Computed values

Within HSE06 (partly with r2SCAN force constants) + T-matrix and Boltzmann transport, the O vacancy in rhombohedral ZnInGaO4 (space group R3m, rhombohedral) (1×10^20 uncharged defects per cm³ at O positions with 1 Zn and 3 In in the first shell, ordered lattice at 300 K, within the RTA) (remark: the same calculation in r2SCAN missed its lab check; the real, disordered material conducts heat much less well; a lower structure may have been missed; this charge state may not be the stable one) is found to have a phonon mean free path (below which 50% of the heat is carried) of 120 nm.